Calculated properties

Task: estimate the GGA-PBE result for a two-dimensional crystal of WCrO6 (with the lattice vectors of WMoO6) (remark: doubtful).
Answer: ionization energy 7.6 eV

Q: What does HSE06@PBE give for a two-dimensional crystal of ordered W0.5Mo0.5Te2 (under an in-plane biaxial strain of +0.8%)?
A: The ionization energy is 4.9 eV.

Task: estimate the optB88-vdW result for a two-dimensional crystal of GeSe (germanium selenide) (remark: doubtful: it relaxed to a cell whose proportions differ from the given one's by over 8%).
Answer: ionization energy 5.1 eV

Task: estimate the HSE06@PBE result for a two-dimensional crystal of GeSb2SeTe3 (remark: doubtful: the step to a band edge, which was taken from another method's bands, may not hold here).
Answer: ionization energy 4.5 eV

Task: estimate the GGA-PBE result for a two-dimensional crystal of AuGaBr4.
Answer: ionization energy 5.5 eV

Task: estimate the revPBE+D3(BJ) result for a two-dimensional crystal of PTeAsSe2 (remark: doubtful: the k-points may have missed a band edge, or a crossing of bands).
Answer: ionization energy 4.6 eV

Task: estimate the GGA-PBE result for a two-dimensional crystal of ordered W0.5Mo0.5O3 (remark: doubtful).
Answer: ionization energy 8.7 eV

Task: estimate the PBE0@PBE result for a two-dimensional crystal of PbSnO2 (under an in-plane biaxial strain of +2%) (remark: doubtful).
Answer: ionization energy 6.5 eV